Calculated properties

* reaction Ni(CH3CH(CH2)CH3)Cl* → Ni(CH3C(CH2)CH3)Cl* + H* on Al-terminated Ni2Al3(10-11): RPBE//rev-vdW-DF2 (remark: this method puts whole depositions too far uphill) reaction energy E_rxn, non-interacting separate adsorbates -0.13 eV
* HCOOH* → COOH* + H* on EtCp-precovered Rh(211) (1.7 EtCp/nm²), supercell area of 1.78 nm²: RPBE//rev-vdW-DF2 (remark: not checked against measurements) reaction energy E_rxn, non-interacting separate adsorbates -0.68 eV
* dissociation of adsorbed CH3OH into adsorbed CH2OH and H on the Ir(211) surface precovered with 1.6 MeCp ligands per nm², supercell area of 1.82 nm²: r²SCAN+rVV10//rev-vdW-DF2 (remark: not checked against measurements) reaction energy E_rxn, non-interacting separate adsorbates -0.83 eV
* decomposition of surface-bound HCHO to surface-bound HCO and H on Ru(0001) with 2.9 coadsorbed CH2CHCH2 per nm², supercell area of 1.02 nm²: rev-vdW-DF2 (remark: not checked against measurements; an adsorbed state may be short-lived) reaction energy E_rxn, non-interacting separate adsorbates -0.39 eV
* surface reaction Al(CH3)2ClI* → Al(CH3)2I* + Cl* on aluminum-terminated D023-ZrAl3(110): rev-vdW-DF2 (remark: this method puts whole depositions too far uphill) reaction energy E_rxn, non-interacting separate adsorbates -0.33 eV